We ran LAK on r²SCAN geometries on a Ga atom (neighbours O at 1.82, 1.84, 1.86 and 1.91 Å; nearest metal Ga at 2.97 Å; 2.85 Å from the defect) at an O vacancy (charge +2; the missing O was bonded to 3 Ga; nearest metals Ga at 2.6 Å, Ga at 2.8 Å, Ga at 2.8 Å, Ga at 3.0 Å and Ga at 3.2 Å) in amorphous Ga2O3 (remark: such values missed their lab check; a learned potential made the glass; the sign means little, as η is near 1) and found that its quadrupole coupling C_Q of ⁷¹Ga is -19.2 MHz and its field-gradient asymmetry η is 0.96.
We ran r²SCAN ΔSCF on HSE06 geometries on an N atom (bonded to 3 Si at 1.73 to 1.88 Å; 1.9 Å from the defect's centre; 0.9 Å into the 4H-SiC from the interface) at a Si dangling bond (backed by two C and one N) (charge -1; 0.4 Å into the 4H-SiC from the interface) in a stack of nitrided SiO2/4H-SiC(11-20) (remark: atoms' shifts narrowly missed their lab check; one small model of the interface) and found that its core-level N 1s binding-energy shift (relative to the same atom without the defect) is -1.21 eV.
When the gas-phase reaction Hf(NMe2)3(OiPr) → Hf(NMe2)2(OiPr) + NMe2 is calculated with a collision-limit estimate on r²SCAN-D4//PBE0-D3(BJ) (remark: not checked against measurements), the log10 of an upper bound on the high-pressure rate constant in s⁻¹ (200 °C) is -19.9, the log10 of an upper bound on the high-pressure rate constant in s⁻¹ (300 °C) is -12.9 and the log10 of an upper bound on the high-pressure rate constant in s⁻¹ (400 °C) is -8.0.
We ran scalar-relativistic r²SCAN on an isolated neutral Ne–Te atom pair (in the lowest electronic state located) and found that its highest occupied orbital energy (1.8 Å apart) is -5.35 eV, its highest occupied orbital energy (2 Å apart) is -5.49 eV, its highest occupied orbital energy (2.2 Å apart) is -5.24 eV, its highest occupied orbital energy (2.4 Å apart) is -5.31 eV, its highest occupied orbital energy (2.6 Å apart) is -5.37 eV and its highest occupied orbital energy (2.8 Å apart) is -5.42 eV.
When CF2/Rh(111), clean surface (associative (non-dissociative) adsorption at 1.01 nm⁻²) is calculated with r²SCAN+rVV10 (remark: this method missed its lab check), the adsorption energy (negative if bound) is -3.01 eV.
When aqueous [Ni(C2H7NO)(H2O)4]²⁺ (octahedral, triplet, ligand bound by 1 alcohol OH and 1 amine N, protonated at coordinated alcohol O; ligand, in any protonation state: ethanolamine) is calculated with B3LYP-D4/C-PCM with no outer waters, the highest harmonic wavenumber is 3828 cm-1.
We ran r²SCAN+rVV10//rev-vdW-DF2 on the reaction (EtCp)* → cyclo[C(CHCH3)CHCHCHCH]* + H* on Si-terminated CoSi2(111) (remark: not checked against measurements) and found that its reaction energy (each species adsorbed separately) is -0.17 eV.
When one impact of a neutral 50 eV Ar atom on bare (-111)-oriented monoclinic HfO2 surface (incident along the normal, aimed at a point 0.1 Å from the middle of the widest gap between the top atoms, on a line that passes 0.30 Å from O 2.0 Å below the top and 1.78 Å from Hf 1.5 Å below the top, slab at 0 K) is calculated with r2SCAN meta-GGA (remark: not checked against measurements; one trajectory, not a mean), the lasting energy change (of the relaxed slab holding the Ar and whatever left it, at rest, over the untouched slab and the free projectile) is 8.38 eV.
When InGaZnO4 (space group R3m) doped with 1.4×10²¹ cm⁻³ Ge on 11.1% of the Ga sites (non-SOC calculation, crystal with distinct Ga and Zn layers, ordered array of charge-neutral dopants, undoped lattice constants from r2SCAN) is calculated with LAK on r²SCAN geometries (remark: the same calculation in HSE06 missed its lab check), the rise of the absorption edge (undoped host with as many electrons in rigid bands) is 1.323 eV, the optical effective mass (undoped host with as many electrons in rigid bands) is 0.466 m_e and the unscreened plasma energy (undoped host with as many electrons in rigid bands) is 2.01 eV.
When C2H4 adsorbed on bare C54-TiSi2(001) (coverage 0.64 per nm², intact) is calculated with optB88-vdW (remark: the thin slab distorts; the surface is metastable, as it has a lower form), the shortest bond from adsorbate C to surface Si is 1.97 Å.
When the gas-phase dissociative electron attachment e⁻ + InMeBr2 → InMeBr + Br⁻ is calculated with r²SCAN-D4//ωB97X-D3(BJ) (remark: not checked against measurements), the thermochemical threshold energy at 0 K is 0.07 eV.
We ran HSE06-D3(BJ)//r²SCAN+rVV10 on the reaction In* + 3 F* + 2 SiBr4(g) → In vacancy + InFBr2(g) + 2 SiFBr3(g) at a top In atom (originally bonded to 6 F) on (01-12)-oriented InF3 surface (1.17 nm² surface cell) (remark: r2SCAN+rVV10 missed its lab check on which materials etch) and found that its overall reaction energy per atom removed is 2.15 eV.
We ran HSE06 hybrid DFT on cobalt on the zinc site in wurtzite ZnO (charge +1, spin 2, about Cs symmetry, nucleus: O with 4 Zn at 1.96 to 2.00 Å, 3.2 Å from the atom with the most spin) and found that its principal ¹⁷O hyperfine value (smallest in size) is 0.23 MHz, its principal ¹⁷O hyperfine value (middle in size) is 0.85 MHz, its principal ¹⁷O hyperfine value (largest in size) is 0.95 MHz and its core-polarization part of the isotropic ¹⁷O hyperfine coupling is -0.04 MHz.
We ran r²SCAN+rVV10 on rescaled PBEsol geometries on the (1 1 -1) facet of tungsten silicide WSi2 (C11b structure, unreconstructed, vicinal to (110), lowest-energy edge termination in PBEsol at midway chemical potentials, whose least coordinated atom is Si with 5 neighbours, with 1 more Si atom per period than the crystal and its terraces would have) (remark: not checked against measurements) and found that its surface energy (chemical potentials midway between the pure elements' limits) is 2.59 J/m².
When θ-TaN (P-6m2) (r2SCAN-relaxed structure) is calculated with HSE06 hybrid DFT (remark: its Fermi surface is small, so slight doping could change this greatly), the mean Fermi velocity is 5.10 ×10⁵ m/s.
We ran PBE0-D3(BJ) on r²SCAN+rVV10 geometries on the reaction In-O + H2O → In-OH + H-O of one molecule with one In-O bond in a-In2O3 (one typical site with d(In–O) = 2.15 Å, CN(attacked In) = 5 O, CN(leaving O) = 4 In, ∠In–O–In = 96°, 102° and 110° to this bond) (remark: the same calculation in r2SCAN+rVV10 missed its lab check on reaction energies; a learned potential made the glass; other bonds change too; the search is unsure in glasses with a metal; the molecule falls apart with no barrier; the attacked bond doesn't fully break; counted from a lower form of the glass) and found that its reaction energy (from the free gas and the empty glass, negative if favourable) is 0.38 eV.
We ran scalar-relativistic MP2 on an isolated system of two neutral barium atoms (most stable electronic state found, E = 0 for the dissociated atoms) (remark: not checked against measurements) and found that its interaction energy (2.8 Å apart) is 1.690 eV.
When one He atom in normal-density amorphous SiO2 generated by bond switching is calculated with r²SCAN+rVV10 (remark: the glass is a bond-switching model), the solution energy at the lowest site (from the free gas, negative if bound, median over 5 cells) is -0.04 eV and the solution energy at the lowest site with zero-point energy (from the free gas, negative if bound, median over 5 cells) is -0.03 eV.
We ran ωB97M-V/SMD//B3LYP-D4 on the cleavage of the Ge–O bond by H3PO4 in water for the GeF3-OSiH3 cluster model of oxidized SiGe (3 additional explicit water molecules, 1 M etchant, associative mechanism) (remark: this method missed its lab check) and found that its Gibbs energy of the first intermediate relative to the separated reactants (adduct, 25 °C) is -26.8 kJ/mol, its Gibbs energy of the second transition state relative to the separated reactants (Ge-O forms, 25 °C) is -15.7 kJ/mol, its Gibbs energy of the second intermediate relative to the separated reactants (adduct, 25 °C) is -52.1 kJ/mol, its Gibbs energy of the third intermediate relative to the separated reactants (adduct, 25 °C) is -43.7 kJ/mol, its Gibbs energy of the fourth transition state relative to the separated reactants (H transfer, 25 °C) is -33.6 kJ/mol and its Gibbs energy of the fourth intermediate relative to the separated reactants (adduct, 25 °C) is -36.3 kJ/mol.
We ran r2SCAN meta-GGA on a Ga atom (bonded to 4 O; 3.66 Å from the defect) at an O vacancy holding one H (charge +1; as H on metal; the missing O was bonded to 2 In, 1 Ga and 1 Zn; nearest metals Ga at 1.8 Å, Zn at 2.2 Å, In at 2.6 Å, In at 2.8 Å and Ga at 3.3 Å) in amorphous InGaZnO4 cooled from the melt at 270 K/ps (remark: such values missed their lab check; a learned potential made the glass; the sign means little, as η is near 1) and found that its quadrupole coupling C_Q of ⁷¹Ga is -12.9 MHz and its field-gradient asymmetry η is 0.97.
We ran r²SCAN+rVV10 on AlN (wurtzite), Zn content 16.7% and Zr content 16.7% of cation sites ((0001) growth plane, 0% biaxial strain, disorder represented by a single quasi-random Al32Zn8Zr8N48 supercell) (remark: not checked against measurements) and found that its longitudinal sound speed along c at open circuit is 8.42 km/s.
We ran LC-ωPBE-D3(BJ)/SMD//B3LYP-D4 on the aqueous cleavage of the Si-Ge bond of Si(OSiH3)2(GeH3)-GeH3 (a cluster model of SiGe under its native oxide) by water (model with 3 extra explicit waters, reacting directly in pure water without forming an adduct) (remark: this method missed its lab check; in ωB97M-V/SMD it lies below a neighboring minimum, so is no barrier from that side) and found that its Gibbs energy of the second transition state relative to the separated reactants (H transfer, 25 °C) is 57.0 kJ/mol.
We ran ωB97X-D3(BJ) on gaseous Sn(NCO)4⁻ (doublet, anion of: tetrakis(isocyanato)tin) and found that its shortest Sn-N distance (center to ligand) is 2.050 Å, its longest Sn-N distance (center to ligand) is 2.173 Å, its smallest N-Sn-N angle is 93 degrees and its largest N-Sn-N angle is 169 degrees.
When 3C-SiC (F-43m) with Sb on 3.12% of the Si sites (1.5×10²¹ cm⁻³) (periodic array of neutral dopants, at the undoped r2SCAN lattice, site symmetry -43m) is calculated with r2SCAN meta-GGA (remark: not checked against measurements), the mean nearest-neighbor distance of Sb is 2.060 Å, the displacement of Sb from the lattice site is 0.00 Å and the mean nearest-neighbor distance of the replaced atom in the undoped host is 1.887 Å.
When cleavage through a sheet of Al on Co sites in the (0001) plane of Co (P63/mmc) (4.78 Al per nm² or 1 per 4 primitive cells of the plane, neutral cell, cut between atomic planes 1.98 Å apart) is calculated with RPBE on rescaled PBEsol geometries (remark: not checked against measurements), the change in the rigid work of separation per Al atom (from the pure crystal's) is -0.39 eV, the peak traction (in rigid separation, estimated at PBEsol's peak opening) is 27.3 GPa and the relative change in the peak traction (from the pure crystal's, estimated at PBEsol's peak opening) is -5.6 %.
When copper on the gallium site in zinc-blende GaAs (F-43m) (1×10²⁰ cm⁻³ of defects in the -2 charge state, neglecting phonon-carrier scattering) is calculated with PBEsol (partly with r²SCAN force constants) + T-matrix and Boltzmann transport (remark: the same calculation in r2SCAN missed its lab check on dopants that give free carriers; the defect's scattering is probably a little low; the change in the bonds probably reaches beyond the atoms calculated), the lattice thermal conductivity at 200 K is 46.0 W/(m K), the lattice thermal conductivity at 400 K is 22.4 W/(m K) and the lattice thermal conductivity at 600 K is 14.4 W/(m K).
We ran r²SCAN-D4//ωB97X-D3(BJ) on the reactant complex of the gas-phase reaction MoOF4 + Si(OH)(NH2)3 → MoO(OSi(NH2)3)F3 + HF (singlet; second reactant: a molecular model of a silanol on nitride; surface modeled: silicon nitride) (remark: not checked against measurements) and found that its enthalpy at 298 K relative to the separated reactants is -100.2 kJ/mol.
When W(100) with one W atom 1.5 Å below the surface replaced by Ti is calculated with BEEF-vdW on rescaled rev-vdW-DF2 geometries (remark: the same calculation in rev-vdW-DF2 missed its lab check on pure metals), the substitution energy (Ti taken from solid Ti, W returned to solid W) is -0.44 eV and the segregation energy (from the like site 4.6 Å deep, negative if this site is favored) is -0.02 eV.
We ran HSE06 on r²SCAN+rVV10 geometries on charge-compensated La-doped tetragonal ZrO2 (P42/nmc) with La on 6.25% of cation sites and vacancies on 1.56% of O sites (Zr30La2O63 SQS supercell, one configuration, matched to the polar phase's (001) plane at -1% biaxial strain, own lowest-energy orientation) (remark: not checked against measurements) and found that its calculated band gap (counting any defect levels) is 5.48 eV.
When one impact of a neutral 25 eV Ar atom on bare Si0.5Ge0.5(100), with buckled dimers (p(2×2)) (incident along the normal, aimed at a point 0.1 Å from the highest Si atom, on a line that passes 0.10 Å from Si 0.9 Å below the top and 1.97 Å from Ge 3.1 Å below the top, slab at 0 K) is calculated with RPBE on r²SCAN geometries (remark: not checked against measurements; one trajectory, not a mean), the lasting energy change (of the relaxed slab and whatever left it, at rest, over the untouched slab and the free projectile) is 4.21 eV.
We ran r2SCAN meta-GGA on the tantalum nickel telluride TaNiTe2 (Pmna) (DFT structure at the r2SCAN level, a axis longest and c shortest) (remark: without dispersion, so weakly bound layers or chains may lie too far apart) and found that its product ρλ of resistivity and mean free path (constant mean free path, along a) is 78.7 ×10⁻¹⁶ Ω m², its product ρλ of resistivity and mean free path (constant mean free path, along b) is 109 ×10⁻¹⁶ Ω m², its product ρλ of resistivity and mean free path (constant mean free path, along c) is 17.4 ×10⁻¹⁶ Ω m² and its product ρλ of resistivity and mean free path (constant mean free path, from the conductivity's mean over directions) is 37.8 ×10⁻¹⁶ Ω m².
We ran PBEsol on HSE06 geometries on a tin vacancy in cassiterite (SnO2) (charge -3, spin 1/2, about C1 symmetry, nucleus: O with 2 Sn at 2.06 to 2.10 Å, with the most spin) and found that its isotropic ¹⁷O hyperfine coupling a is -21.0 MHz, its axial ¹⁷O hyperfine coupling b (A∥ = a + 2b) is -89.8 MHz, its quadrupole coupling eQVzz/h of ¹⁷O is -7.45 MHz and its net spin on the atom (in its Voronoi cell) is 0.624 electrons.